Calculated properties

Zr4InSiC2 (P-6m2), neutral C interstitial, 32-atom cell, from the pure elements / r2SCAN+SOC / defect formation enthalpy ΔH$_{f}$: 0.5 eV
intermetallic Ga$_{6}$AlSn (P4/mmm, #123), neutral Ga-on-Sn antisite, supercell size: 32 atoms, reference: pure elements / PBEsol+D3(BJ) (remark: doubtful: it includes the strain energy of another functional's geometry) / defect formation enthalpy ΔH$_{f}$: 0.2 eV
intermetallic Ag$_{2}$CuAl$_{4}$ (Imm2, #44), neutral vacant Ag site (next to 2 Ag, 9 Al and 1 Cu), supercell size: 35 atoms, reference: pure elements / r2SCAN+D4 (remark: doubtful: it includes the strain energy of another functional's geometry) / defect formation enthalpy ΔH$_{f}$: 0.6 eV
VOs (Pm-3m), neutral V vacancy, 32-atom cell, Os-rich / SCAN+rVV10 (remark: doubtful: it includes the strain energy of another functional's geometry) / defect formation enthalpy ΔH$_{f}$: 1.0 eV
strontium lanthanum scandium selenide (Sr$_{3}$La$_{3}$ScSe$_{8}$) (R$\bar{3}$m, #166), neutral vacant Se site (5-fold site), supercell size: 30 atoms, reference: pure elements / DFT (r2SCAN) / defect formation enthalpy ΔH$_{f}$: 5.1 eV
ordered Ga$_{0.25}$Al$_{0.75}$P$_{0.25}$As$_{0.75}$ (P3m1, #156), neutral interstitial Cu, supercell size: 32 atoms, reference: pure elements / hybrid DFT (HSE06) (remark: doubtful: it includes the strain energy of another functional's geometry) / defect formation enthalpy ΔH$_{f}$: 2.0 eV
potassium sodium mercury telluride (KNaHgTe$_{2}$) (I$\bar{4}$m2, #119), neutral Te-on-Hg antisite, supercell size: 25 atoms, reference: pure elements / hybrid DFT (HSE06) (remark: doubtful: it includes the strain energy of another functional's geometry) / defect formation enthalpy ΔH$_{f}$: 1.1 eV
SrPd6Si4 (P-6m2), neutral O interstitial, 33-atom cell, from the pure elements / hybrid DFT (HSE06) (remark: doubtful: it includes the strain energy of another functional's geometry) / defect formation enthalpy ΔH$_{f}$: -1.9 eV
intermetallic La$_{3}$Rh$_{2}$CuIn$_{3}$ (P31m, #157), neutral La-on-In antisite, supercell size: 27 atoms, reference: pure elements / hybrid DFT (HSE06) (remark: doubtful: it includes the strain energy of another functional's geometry) / defect formation enthalpy ΔH$_{f}$: 0.8 eV
ordered Cd$_{0.8}$Zn$_{0.2}$Se$_{0.4}$Te$_{0.6}$ (Imm2, #44), neutral vacant Cd site (site 4 of 4), supercell size: 30 atoms, reference: pure elements / PET-OMat-S (machine-learned potential) / defect formation enthalpy ΔH$_{f}$: 2.6 eV
intermetallic La$_{3}$Pt$_{7}$Ag$_{2}$ (C2/m, #12), neutral Pt-on-Ag antisite, supercell size: 36 atoms, reference: pure elements / DFT (r2SCAN) / defect formation enthalpy ΔH$_{f}$: -1.2 eV
ordered In$_{0.4}$Ga$_{0.2}$Al$_{0.4}$N (I$\bar{4}$m2, #119), neutral vacant Al site, supercell size: 50 atoms, reference: pure elements / DFT (r2SCAN) / defect formation enthalpy ΔH$_{f}$: 9.1 eV
CsAlTe3 (P21/c), neutral Ar interstitial, 40-atom cell, from the pure elements / AM05 (remark: doubtful: it includes the strain energy of another functional's geometry) / defect formation enthalpy ΔH$_{f}$: 0.8 eV
Ga$_{3}$BN$_{3}$P (P3m1, #156), neutral B-on-P antisite, supercell size: 32 atoms, reference: pure elements / hybrid DFT (HSE06) (remark: doubtful: it includes the strain energy of another functional's geometry) / defect formation enthalpy ΔH$_{f}$: 3.5 eV
cubic CsCdCl3 (Pm-3m), neutral Cl vacancy, 35-atom cell, from the pure elements / r2SCAN+rVV10 / defect formation enthalpy ΔH$_{f}$: 3.5 eV
Ca2Pd3Ag (P63/mmc), neutral Ag vacancy, 36-atom cell, from the pure elements / DFT (r2SCAN) / defect formation enthalpy ΔH$_{f}$: 1.0 eV
ScTi2Ga4 (I4/mmm), neutral Ga vacancy, 28-atom cell, from the pure elements / DFT (LDA) (remark: doubtful: it includes the strain energy of another functional's geometry) / defect formation enthalpy ΔH$_{f}$: 2.6 eV
intermetallic YPt$_{3}$Ga$_{4}$ (P4/mmm, #123), neutral vacant Pt site (8-fold site), supercell size: 32 atoms, reference: pure elements / MACE-MPA-0 (machine-learned potential) / defect formation enthalpy ΔH$_{f}$: 2.1 eV
LaB$_{2}$C (R$\bar{3}$m, #166), neutral B-on-C antisite, supercell size: 48 atoms, reference: pure elements / DFT-PBEsol / defect formation enthalpy ΔH$_{f}$: 0.8 eV
ScZrS (P4/nmm), neutral Sc-on-S antisite, 24-atom cell, from the pure elements / DFT (LDA) (remark: doubtful: it includes the strain energy of another functional's geometry) / defect formation enthalpy ΔH$_{f}$: 5.5 eV
francium silver sulfide (FrAgS) (Cmcm, #63), neutral Fr self-interstitial, supercell size: 24 atoms, reference: pure elements / PET-MAD-S 1.6 (machine-learned potential) (remark: doubtful: it relaxed to a cell whose proportions differ from the given one's by over 8%) / defect formation enthalpy ΔH$_{f}$: 1.6 eV
LiCd2GaS4 (I-42m), neutral Cd vacancy, 32-atom cell, from the pure elements / DFT (LDA) (remark: doubtful: it includes the strain energy of another functional's geometry) / defect formation enthalpy ΔH$_{f}$: 4.5 eV
vanadium manganese gallium carbide (VMnGaC) (P$\bar{3}$m1, #164), neutral interstitial N, supercell size: 32 atoms, reference: pure elements / MACE-MPA-0 (machine-learned potential) / defect formation enthalpy ΔH$_{f}$: 0.4 eV
ordered W$_{0.5}$Mo$_{0.5}$Rh (Pmm2, #25), neutral W-on-Rh antisite (site 2 of 2), supercell size: 32 atoms, reference: pure elements / hybrid DFT (HSE06) (remark: doubtful: it includes the strain energy of another functional's geometry) / defect formation enthalpy ΔH$_{f}$: 1.9 eV
scandium titanium nitride (Sc$_{3}$Ti$_{5}$N$_{8}$) (R$\bar{3}$m, #166), neutral vacant N site (next to 3 Sc and 3 Ti), supercell size: 32 atoms, reference: pure elements / DFT (r2SCAN) / defect formation enthalpy ΔH$_{f}$: 4.0 eV
Ag4Al3 (R3m), neutral Ag-on-Al antisite (site 2 of 3), 28-atom cell, Al-rich / SevenNet-l3i5 (machine-learned potential) / defect formation enthalpy ΔH$_{f}$: 0.0 eV
intermetallic TiTa$_{3}$ (P4/mmm, #123), neutral vacant Ti site, supercell of 32 atoms, under titanium-rich conditions / hybrid DFT (HSE06) (remark: doubtful: it includes the strain energy of another functional's geometry) / defect formation enthalpy ΔH$_{f}$: 1.9 eV
hafnium tantalum vanadium carbide (HfTa$_{4}$VC$_{4}$) (P2/m, #10), neutral C self-interstitial, supercell size: 30 atoms, reference: pure elements / hybrid DFT (HSE06) (remark: doubtful: it includes the strain energy of another functional's geometry) / defect formation enthalpy ΔH$_{f}$: 0.5 eV
CaTl2Br4 (P-1), neutral Tl vacancy, 35-atom cell, from the pure elements / hybrid DFT (HSE06) (remark: doubtful: it includes the strain energy of another functional's geometry) / defect formation enthalpy ΔH$_{f}$: 2.7 eV
SrHfO3 (R-3), neutral Hf interstitial, 30-atom cell, from the pure elements / DFT-PBEsol (remark: doubtful: two programs disagree under PBEsol) / defect formation enthalpy ΔH$_{f}$: 3.4 eV
tantalum molybdenum carbide (Ta$_{3}$MoC$_{2}$) (P3m1, #156), neutral vacant Ta site (site 2 of 3), supercell size: 24 atoms, reference: pure elements / DFT-PBEsol / defect formation enthalpy ΔH$_{f}$: 5.0 eV
beryllium lanthanum oxide (Be$_{2}$La$_{2}$O$_{5}$) (C2/c, #15), neutral vacant O site (site 3 of 4), supercell size: 36 atoms, reference: pure elements / hybrid DFT (HSE06) / defect formation enthalpy ΔH$_{f}$: 6.7 eV